Computed values

optB88-vdW gives Zn₂Ca₃Ge₄(010) surface [C2/m] (4.2 Å film) a density of states within about 0.2 eV of the Fermi level of 0.555 states/eV per atom. r²SCAN gives Ga₃AlRu₂ [C2] a formation energy of -0.53 eV per atom. GGA-PBEsol gives the (100) surface of Zr3SiO [Cmcm] (7.0 Å film) a density of states within about 0.2 eV of the Fermi level of 0.753 states/eV per atom. HISS gives CaSc2Pt3 [P4/mmm] a density of states within about 0.2 eV of the Fermi level of 0.445 states/eV per atom. PBEsol+DMFT gives the (110) surface of Ti4Al5 [I4/mmm] (6.1 Å film) a theoretical band gap of 0.00 eV. PBEsol+DMFT predicts that Cu₅Co₃ [Fmmm] has a largest lasting moment of a d shell in the paramagnet of 1.281 μB, a largest instantaneous moment of a d shell of 1.719 μB and a mass enhancement of the quasiparticles of 3.931. HSE06+D3(BJ) predicts that a substitutional I impurity at the Se site (next to 3 Hf) in ZrHf₂S₄Se₂ [P3m1] (1 in 8) has a substitution energy of 0.49 eV. PET-OMAD-S (machine-learned potential) predicts that the (110) surface of Au7Ag2In2 [C2/m] (6.2 Å film) (remark: doubtful: the cells may differ in a second way, such as a distortion that only some of them made, so their differences needn't come from the stated change) has a surface energy of 0.98 J/m². r²SCAN+rVV10 gives the (010) surface of Ca2AlGeAs [P21/m] (4.2 Å film) an ionization potential of 3.47 eV. HSE gives Al₂SrTe₄ [P4/nbm] a theoretical band gap of 2.18 eV. GGA-PBEsol gives the (010) surface of VCoGe [Pnma] (5.5 Å film) a density of states within about 0.2 eV of the Fermi level of 1.173 states/eV per atom, a spin polarisation near the Fermi level of -13.74 % and a largest spin moment on one atom of 0.617 μB. GGA-PBEsol predicts that GaInS₂Se [Cm] (remark: doubtful: the gap is so narrow that the bands may be inverted) has a mean electron effective mass of 0.14 electron masses. GGA-PBEsol gives TaZr₂Si₂(100) surface [P4/mbm] (13.7 Å film) a work function of 3.79 eV. HSE gives Bi substituting for Si (next to 1 Mo, 5 Si, 2 V and 2 W) in V2WMoSi8 [P2/m] (1 in 16) (remark: doubtful: it includes the strain energy of another functional's geometry) a substitution energy of 3.38 eV. GGA-PBEsol predicts that a substitutional S impurity at the O site in In₂Y₆CO [Fm3̄m] (1 in 4) has a density of states within about 0.4 eV of the Fermi level of 0.401 states/eV per atom. r²SCAN+SOC predicts that a substitutional Ga impurity at the Ta site in theta-tantalum(III) nitride (1 in 18) has a substitution energy of 4.60 eV.